Computed values

the reactant adduct of the vapor-phase abstraction step ZrF4 + SiH3 → ZrF3 + SiH3F (spin doublet) was studied in ωB97X-D3(BJ), where its ΔS with respect to the free reactants at 298 K and 1 bar equals -114.9 J/(mol K), its length of the extra zirconium-silicon bond connecting the two reaction partners equals 3.23 angstrom, its Mayer bond order of the additional Zr–Si bond between the two reactants equals 0.19, its q_Hirshfeld (first reactant fragment) equals -0.15 e and its net spin population (α − β) on the first reactant moiety equals 0.23.
the reactant complex of the gas-phase reaction MoF6 + cyclo[NHSiH2NHSiH2] → Mo(cyclo[NSiH2NHSiH2])F5 + HF (singlet; second reactant: a molecular model of a silazane ring of two Si; surface modeled: silicon nitride) was studied in ωB97X-D3(BJ) (remark: a structure keeps a stray imaginary mode), where its ΔS with respect to the free reactants at 298 K and 1 bar equals -170.3 J/(mol K).
Within ωB97X-D3(BJ), the reactant complex of the gas-phase ligand exchange RhCp(CO)2 + AlH3 → RhH(CO)2 + AlH2Cp (singlet) is found to have a ΔS with respect to the free reactants at 298 K and 1 bar of -159.4 J/(mol K), a length of the extra rhodium-aluminum bond connecting the two reaction partners of 2.66 angstrom, a Mayer bond order of the additional Rh–Al bond between the two reactants of 0.33 and a q_Hirshfeld (first reactant fragment) of 0.39 e.
Within ωB97X-D3(BJ), the product complex of the gas-phase protolysis Al(N(CH3)2)3 + CH3OH → Al(N(CH3)2)2(CH3O) + HN(CH3)2 (singlet) is found to have a ΔS with respect to the free reactants at 298 K and 1 bar of -149.4 J/(mol K) and a q_Hirshfeld (first reactant fragment) of 0.15 e.
Within ωB97X-D3(BJ), the product complex of the gas-phase ligand exchange MoCl5 + AlH(CH3)2 → MoHCl4 + Al(CH3)2Cl (doublet) is found to have a ΔS with respect to the free reactants at 298 K and 1 bar of -173.4 J/(mol K), a length of the extra chlorine-aluminum bond connecting the two reaction partners of 2.34 angstrom, a Mayer bond order of the additional Cl–Al bond between the two reactants of 0.52, a q_Hirshfeld (first reactant fragment) of -0.01 e and a net spin population (α − β) on the first reactant moiety of 1.01.
Within ωB97X-D3(BJ), the RhCl(CO)2·(CH3)2NNH2 adduct preceding gas-phase protolysis to Rh(CH3N(CH3)NH)(CO)2 and HCl (spin-zero state) is found to have a ΔS with respect to the free reactants at 298 K and 1 bar of -194.7 J/(mol K) and a q_Hirshfeld (first reactant fragment) of -0.18 e.
the product complex of the gas-phase silylation Ir(C2H4)2Cp + SiH4 → Ir(C2H4)2(SiH3) + CpH (singlet) was studied in ωB97X-D3(BJ), where its ΔS with respect to the free reactants at 298 K and 1 bar equals -167.0 J/(mol K), its length of the extra carbon-silicon bond connecting the two reaction partners equals 2.82 angstrom, its Mayer bond order of the additional C–Si bond between the two reactants equals 0.13 and its q_Hirshfeld (first reactant fragment) equals 0.11 e.
Within ωB97X-D3(BJ), the initial complex of Rh(CH2CHCH2)(CO)2 with Zn(C2H5)2 on the gas-phase ligand-exchange pathway to Rh(C2H5)(CO)2 + Zn(CH2CHCH2)(C2H5) (spin-zero state) is found to have a ΔS with respect to the free reactants at 298 K and 1 bar of -185.9 J/(mol K), a length of the extra rhodium-zinc bond connecting the two reaction partners of 2.78 angstrom, a Mayer bond order of the additional Rh–Zn bond between the two reactants of 0.14 and a q_Hirshfeld (first reactant fragment) of 0.14 e.
the reactant complex of the gas-phase oxidative addition RhCp + CH4 → RhH(CH3)Cp (total spin 1) was studied in ωB97X-D3(BJ), where its ΔS with respect to the free reactants at 298 K and 1 bar equals -104.7 J/(mol K), its q_Hirshfeld (first reactant fragment) equals -0.06 e and its net spin population (α − β) on the first reactant moiety equals 1.90.
Within ωB97X-D3(BJ), the initial complex of MoOF4 with Al(CH3)3 on the gas-phase ligand-exchange pathway to MoO(CH3)F3 + Al(CH3)2F (spin-zero state) is found to have a ΔS with respect to the free reactants at 298 K and 1 bar of -144.1 J/(mol K) and a q_Hirshfeld (first reactant fragment) of 0.21 e.
Within ωB97X-D3(BJ), the reactant complex of the gas-phase ligand exchange IrH(CO)4 + AlCl3 → IrCl(CO)4 + AlHCl2 (singlet) is found to have a ΔS with respect to the free reactants at 298 K and 1 bar of -165.0 J/(mol K), a length of the extra iridium-aluminum bond connecting the two reaction partners of 2.64 angstrom, a Mayer bond order of the additional Ir–Al bond between the two reactants of 0.32 and a q_Hirshfeld (first reactant fragment) of 0.50 e.
the product complex of the gas-phase protolysis CoCp2 + CH3OH → Co(CH3O)Cp + CpH (doublet) was studied in ωB97X-D3(BJ), where its ΔS with respect to the free reactants at 298 K and 1 bar equals -160.2 J/(mol K), its q_Hirshfeld (first reactant fragment) equals 0.21 e and its net spin population (α − β) on the first reactant moiety equals 0.93.